First-principles data

[r²SCAN] 2H-YCuO2 [P63/mmc], (10-11) surface, ending in half a plane of Y over O, from the bulk band edges: CBM depth below vacuum = 0.38 eV
[r²SCAN] (100)-oriented double perovskite ReBa₂NaO₆ surface, top layer NaReO₄, then O, from the bulk band edges: CBM depth below vacuum = 4.59 eV
[r²SCAN+rVV10] (100)-oriented SnHg₂S₂Br₂ surface [P2₁/c, no. 14], top layer Br, then Hg, from the bulk band edges: CBM depth below vacuum = 4.03 eV
[r²SCAN] CuTaO₃ (copper tantalum oxide) [C2/m, no. 12], (111̄) slab, top layer Cu, then O, from the bulk band edges: CBM depth below vacuum = 4.01 eV